| Formula | System | Theory | Remark | Energy of the molecule beside the bond before it reacts (relative to the free gas and the empty glass) [eV] |
|---|---|---|---|---|
| glassy phosphosilicate network of composition Si₃₂P₄O₇₄ with 0.125 P atoms per Si | reaction Si-O + HCl → Si-Cl + H-O of one molecule with one Si-O bond, at one 1.63 Å bond picked for a low product, with the attacked Si bonded to 4 O, and the leaving O to 2 Si at an angle of 137° to the bond | PBE0-D3(BJ) on r2SCAN+rVV10 geometries | not checked against measurements; the glass is a bond-switching model; the starting state may be no true minimum | -0.40 |